Computed values

GaAl4N5 [Cc, #9]
functional: r2SCAN
cell volume per atom: 10.6 A^3/atom

Ag3Ga2P3 [Cmc21]
functional: r2SCAN+rVV10
calculated density: 6.27 g/cm³
E_hull (compound itself excluded from the hull): 225 meV atom⁻¹
E_coh per atom: 3.32 eV atom⁻¹

Fe2CoCu [Fm-3m], double counting: fixed, bands: pbesol, kelvin: 600
functional: PBEsol+DMFT at 600 K with a fixed double counting, paramagnetic
band gap of the paramagnetic state from DMFT: 0.0 eV
largest long-lived local moment along one axis in paramagnetic DMFT: 2.36 μB
largest instantaneous local magnetic moment along one axis from DMFT: 2.65 μB

Nb4B [Pmmm, #47]
functional: r2SCAN
E_f: -0.29 eV atom⁻¹

Mo2CoAs3 [Pnma]
functional: r2SCAN+rVV10
E_f: -0.24 eV atom⁻¹

Ni2MoS5 [Pm, #6]
functional: r2SCAN+rVV10
calculated density: 4.10 g/cm³
E_hull (compound itself excluded from the hull): 159 meV atom⁻¹
E_coh per atom: 4.42 eV atom⁻¹

Al2TaO5 [P1, #1]
functional: r2SCAN
calculated density: 6.79 g/cm³
E_hull (compound itself excluded from the hull): 62 meV atom⁻¹

ScWP2 [P3]
functional: r2SCAN+rVV10
E_f: -0.90 eV atom⁻¹